First-principles data

Crystal, Case, Functional, Remark, Reactive adsorption energy relative to the gas-phase molecule (negative = exothermic) [eV]
BCl₃ adsorbate on non-crystalline SiO₂ with an areal density of 4.1 Si-CH₃ groups per nm², "coverage 0.69 per nm², reacted: split into BCH3Cl2 (with CH3 from the surface, unbound) and Cl (on Si), 1 B-Cl bond opened", RPBE-D3//r2SCAN+rVV10, "not checked against measurements; one small patch, and a learned potential made the glass; other products may be lower", -0.73
"AlMe2Cl adsorbed on fluorinated wurtzite ZnO(10-10), with 11.9 F per nm²", "coverage 0.75 per nm², reacted: split into AlC2H6 (on F, O and Zn) and Cl (on Zn), 1 Al-Cl bond opened", HSE06-D3//r2SCAN+rVV10, "not checked against measurements; counts from the monomer, though the vapour can be largely dimers; the surface is metastable, as it has a lower form; other products may be lower", -2.14
"SiMe3Cl adsorbed on hydroxylated hexagonal La2O3(0001), with 10.0 OH per nm²", "coverage 0.83 per nm², reacted: split into SiC3H9 (on O) and Cl (on La), 1 Si-Cl bond opened", rev-vdW-DF2//r2SCAN+rVV10, "not checked against measurements; one of several forms of this termination; the surface is metastable, as it has a lower form; other products may be lower", -2.13
"hydroxylated α-Al₂O₃(0001) with 5.1 terminal OH and 5.1 bridging OH per nm², with NH₃ adsorbed", "coverage 0.73 per nm², reacted: NH4 (with H from the surface, unbound)", HSE06-D3//r2SCAN+rVV10, not checked against measurements; other products may be lower, -1.85